Computed values

Within PBE+D3(BJ), H₂CdO₂ (space group P3̄m1, no. 164) (-2.4% biaxial strain parallel to (0001)) is found to have an ε_⊥ (normal to the (0001) plane) of 2.057 %. Sn₂SbBr (space group P6̄m2, no. 187) (cell parameters taken from Sn₂SbCl) was studied in PBEsol (remark: doubtful: differences from other cells or methods may come from unequal k-meshes, smearings or other settings), where its bulk modulus equals 49 GPa.